Calculated properties

Crystal; Symmetry; System; Theory; Remark; Formation enthalpy [eV]
rhombohedral AlIn3P3Sb; R3m, #160; neutral antimony vacancy, 32-atom supercell, elemental reference states; DFT (r2SCAN); doubtful; 1.39